mBEEF gives Fr3KBrCl3 (Amm2) a formation energy per atom of -2.14 eV atom⁻¹.
LDA predicts that CaBPO5 (P3221) has a formation energy per atom of -3.05 eV atom⁻¹.